{"formula": "orthorhombic ZnHf3O", "sg": "Cmcm, #63", "xc": "the bands' velocities (r²SCAN, with PBEsol's spin-orbit correction)", "ħω_p (r²SCAN) [eV]": 3.73}
{"formula": "cubic Mg2Lu", "sg": "Fd-3m, #227", "xc": "r2SCAN meta-GGA", "V/N [A^3/atom]": 24.7}
{"formula": "tetragonal thorium oxide telluride", "sg": "P4/nmm, #129", "case": "temperature: 600, bands: hse06, carriers: holes, doping: 19", "xc": "phonons at Γ and the response to a field (r²SCAN+rVV10)", "εs (AMSET input)": 26.7, "effective polar phonon energy [meV]": 36}
{"formula": "orthorhombic SnTi2Hf", "sg": "Cmcm, #63", "case": "(221) surface", "xc": "r2SCAN meta-GGA", "workfunction [eV]": 4.04}
{"formula": "tetragonal Ag2SrKTe4", "sg": "I4mm, #107", "xc": "HSE06 hybrid DFT", "formation enthalpy [eV per atom]": -0.81}
{"formula": "Ag2HgSiSe2S2", "sg": "C2", "xc": "r²SCAN's bands fitted to HSE06's (with spin-orbit coupling)", "Eg of the adopted band structure in HSE06 with spin-orbit interaction [eV]": 1.25}
{"formula": "cubic La3LiSe4", "sg": "Pm-3m, #221", "xc": "r²SCAN+rVV10", "magnetic moment [Bohr magnetons per atom]": 0.00}
{"formula": "rock salt strontium polonide", "xc": "r2SCAN meta-GGA", "lattice thermal conductivity along the most conductive direction at 300 K (BTE, r2SCAN) [W m-1 K-1]": 6.29, "bulk-normalised phonon thermal conductivity κph/κph,bulk at grain size d = 50 nm and T = 300 K (r2SCAN) [%]": 52.4}
{"formula": "trigonal SnGd2I2", "sg": "P-3m1, #164", "xc": "r²SCAN+rVV10", "formation enthalpy [eV per atom]": -1.28}
{"formula": "cubic ordered In0.875Al0.125Sb", "sg": "F-43m, #216", "xc": "r²SCAN+rVV10", "K0 [GPa]": 47}
{"formula": "orthorhombic In2AuCa", "sg": "Cmcm, #63", "xc": "the bands' velocities (r²SCAN, with PBEsol's spin-orbit correction)", "ħω_p (r²SCAN) [eV]": 4.34}
{"formula": "triclinic Mo3Zn2Ag2O12", "sg": "P1, #1", "xc": "HSE06 hybrid DFT", "static relative permittivity": 11.5}
{"formula": "chalcopyrite CuBSe2", "sg": "I-42d, #122", "xc": "r2SCAN meta-GGA", "lattice thermal conductivity along the most conductive direction at 300 K (BTE, r2SCAN) [W m-1 K-1]": 7.91}
{"formula": "Ag2HgSnTe3S", "sg": "Cm", "xc": "r²SCAN+rVV10", "electron density-of-states effective mass [m_0]": 0.10, "hole DOS mass [m_0]": 1.09, "minimum CB to CB+1 separation ΔE_min around the CBM [eV]": 1.40, "electron effective mass in the lightest direction [m_0]": 0.10, "maximum directional electron effective mass [m_0]": 0.15, "energy of the lowest opposite-spin conduction state above the conduction band minimum [eV]": 0.00}
{"formula": "monoclinic Nb10LiO18", "sg": "P2_1/c, #14", "xc": "r2SCAN meta-GGA", "V/N [A^3/atom]": 12.3}
{"formula": "B33 nickel titanium", "xc": "r2SCAN meta-GGA", "formation enthalpy [eV per atom]": -0.40, "measured": "TiNi (B2, Pm-3m): formation enthalpy = -67 kJ/mol"}
{"formula": "Pd6S", "sg": "P21/c", "case": "gap: HSE06, wavelength: 193, period: 100, width: 30, height: 150", "xc": "Meep, on r²SCAN", "WGP ER (λ = 193 nm) [dB]": 11.4, "TM transmittance of the wire-grid polarizer at 193 nm [%]": 24}
{"formula": "triclinic GaInCu2TeS3", "sg": "P1, #1", "xc": "r2SCAN meta-GGA", "formation enthalpy [eV per atom]": -0.56}
{"formula": "SrTcN3", "sg": "C2/c", "xc": "r2SCAN meta-GGA", "formation enthalpy [eV per atom]": -0.54}
{"formula": "tetragonal Al4RhNi3", "sg": "P4/mmm, #123", "xc": "r2SCAN meta-GGA", "formation enthalpy [eV per atom]": -0.79}
{"formula": "orthorhombic dinickel germanide", "sg": "Pnma, #62", "xc": "r2SCAN meta-GGA", "ħω_p (r²SCAN) [eV]": 4.17, "ρ(300 K) for 8 nm × 8 nm wire from r2SCAN [μΩ cm]": 33.7, "Ziman resistivity ρe-ph at T = 77 K (r²SCAN) [μΩ cm]": 3.78, "Drude relaxation time at 300 K (r2SCAN) [fs]": 12.6, "r2SCAN relative temperature coefficient of the electron-phonon resistivity, d(ln ρ)/dT, at 300 K [% per K]": 0.358, "ratio of the largest to the smallest principal resistivity calculated with r2SCAN": 1.17}
{"formula": "GdPdSi3", "sg": "I4mm", "case": "(112) surface", "xc": "r²SCAN+rVV10", "surface energy σ [J m⁻²]": 1.24}
{"formula": "rhombohedral Ga2Sr3O6", "sg": "R-3, #148", "xc": "HSEsol", "V/N [A^3/atom]": 15.8}
{"formula": "2H-cadmium(II) iodide", "sg": "P-3m1, #164", "case": "(10-13) surface", "xc": "r²SCAN+rVV10", "surface energy σ [J m⁻²]": 0.21}
{"formula": "trigonal Sn4Na2O9", "sg": "P-3c1, #165", "xc": "r²SCAN+rVV10", "K0 [GPa]": 137}
{"formula": "monoclinic Pd5Te6", "sg": "C2/m, #12", "xc": "r2SCAN meta-GGA", "K0 [GPa]": 60}
{"formula": "monoclinic SnSi2Te6", "sg": "C2/c, #15", "xc": "derived from AMSET without the carriers' screening of phonons (r²SCAN's bands fitted to HSE06's, with spin-orbit coupling), and from the phonons' Boltzmann equation (r²SCAN+rVV10)", "maximum p-type thermoelectric figure of merit at 600 K (κL scaled from 300 K)": 0.583}
{"formula": "orthorhombic NiNa2O2", "sg": "Cmc2_1, #36", "case": "(130) surface, NM calculation", "xc": "r²SCAN+rVV10", "ionization energy [eV]": 2.97}
{"formula": "2H-silver iron oxide", "case": "temperature: 300, mass of: Ag, mass: 300.0", "xc": "Boltzmann equation in r²SCAN+U, with Ag's mass set to 300", "mean relative phonon linewidth at 300 K (BTE, r2SCAN+U, one element's mass changed) [%]": 1.78, "coherence fraction κC/κL at 300 K (r2SCAN+U, BTE, one element's mass changed) [%]": 0.64, "ratio of four-phonon to total scattering for heat-transporting modes at T = 300 K in an r2SCAN+U BTE calculation with the mass of one atomic species altered [%]": 16.7, "phonon MFP at 50% κL accumulation at 300 K from the r2SCAN+U BTE with the atomic mass of one element modified [nm]": 57.4}
{"formula": "trigonal AlGaCu2O4", "sg": "P-3m1, #164", "xc": "HSE06 hybrid DFT", "magnetic moment [Bohr magnetons per atom]": 0.00}
{"formula": "monoclinic MnBa2O3", "sg": "C2/c, #15", "xc": "HSE06, on the structure from r²SCAN+U, of the electrons alone, at long wavelengths", "linear birefringence": 0.019, "refractive index (RI)": 2.003}
{"formula": "rhombohedral NiMn2V3As6O24", "sg": "R3, #146", "xc": "r²SCAN+U", "remark": "without scattering by spins", "κL along a at 300 K (BTE, r2SCAN+U) [W m-1 K-1]": 1.91, "lattice contribution to the thermal conductivity along b at 300 K (Peierls–Boltzmann equation, r2SCAN with a Hubbard U correction) [W m-1 K-1]": 1.91, "c-axis lattice thermal conductivity at 300 K from the Boltzmann transport equation with r2SCAN+U [W m-1 K-1]": 2.20, "lattice thermal conductivity along the most conductive direction at 300 K (BTE, r2SCAN+U) [W m-1 K-1]": 2.20, "average lattice thermal conductivity of the isotopically pure crystal at 300 K (BTE, r2SCAN+U) [W m-1 K-1]": 2.01}